Simulation summary

Hf3TiCN3 [P4mm], +2% biaxial strain in the (110) plane, other dimensions held | r2SCAN | avg. NN distance rNN: 2.200 Å | shortest C nearest-neighbour distance: 2.191 Å | longest center-to-vertex distance in the C coordination polyhedron: 2.295 Å
AsBaPPd₂ [P4mm], shear strain of +1.5% between the [001] and [100] directions | PBEsol | avg. NN distance rNN: 2.623 Å | shortest Ba nearest-neighbour distance: 3.348 Å | longest center-to-vertex distance in the Ba coordination polyhedron: 3.651 Å
B27 SiTi, under uniaxial strain of +3% in the [100] direction, other dimensions fixed | PBEsol | avg. NN distance rNN: 2.479 Å | shortest Si nearest-neighbour distance: 2.402 Å | longest center-to-vertex distance in the Si coordination polyhedron: 2.787 Å
C₂Sc₃Tl₂V₃ [P4̄m2], +1% (110) biaxial strain, out-of-plane dimension fixed | PBE | avg. NN distance rNN: 2.322 Å | shortest Sc nearest-neighbour distance: 2.183 Å | longest center-to-vertex distance in the Sc coordination polyhedron: 2.276 Å
rutile O₂W [P4₂/mnm], +2.4% (001) biaxial strain, out-of-plane dimension fixed | PBEsol | avg. NN distance rNN: 2.015 Å | shortest O nearest-neighbour distance: 2.015 Å | longest center-to-vertex distance in the O coordination polyhedron: 2.071 Å
GeSi5N8 [Pm], +2% biaxial strain in the (001) plane, other dimensions held | PBEsol | avg. NN distance rNN: 1.760 Å | shortest Ge nearest-neighbour distance: 1.821 Å | longest center-to-vertex distance in the Ge coordination polyhedron: 1.857 Å
GaInP₂ [Pmn2₁], -2.25% (001) biaxial strain, out-of-plane dimension fixed | PBE | avg. NN distance rNN: 2.393 Å | shortest In nearest-neighbour distance: 2.515 Å | longest center-to-vertex distance in the In coordination polyhedron: 2.541 Å
Hf₂O₈PbSi [P3m1], keeping the PbGe₂SiO₈ lattice | PBEsol | avg. NN distance rNN: 1.733 Å | mean Hf-site bond distance (CN = 4): 1.863 Å
beta-BiI, +3.6% (100) biaxial strain, out-of-plane dimension fixed | r2SCAN+D3(BJ) | avg. NN distance rNN: 3.105 Å | shortest Bi nearest-neighbour distance: 3.061 Å | longest center-to-vertex distance in the Bi coordination polyhedron: 3.145 Å
MoSe₄Te₄W₃ [Pm], under uniaxial strain of +2.4% in the [100] direction, other dimensions fixed | rev-vdW-DF2 | avg. NN distance rNN: 2.615 Å | shortest Se nearest-neighbour distance: 2.556 Å | longest center-to-vertex distance in the Se coordination polyhedron: 2.572 Å
Sb₂Se₃, 2D form | PBE | avg. NN distance rNN: 2.855 Å | out-of-plane distance between the outermost atoms: 6.901 Å | lattice constant a: 4.063 Å | mean first-shell distance ⟨R⟩ for the Se site: 2.915 Å
In₂Pt [Fm3̄m], +2% (001) biaxial strain, out-of-plane dimension fixed | PBEsol | avg. NN distance rNN: 2.797 Å | shortest Pt nearest-neighbour distance: 2.797 Å | longest center-to-vertex distance in the Pt coordination polyhedron: 2.797 Å